{"formula": "MgZnSe2 (magnesium zinc selenide)", "sg": "R-3m", "case": "-2% [0001] uniaxial strain", "xc": "PET-OMat-S (machine-learned potential)", "strain energy per atom [meV/atom]": 2.381, "uniaxial tensile stress (negative in compression) [GPa]": -1.903}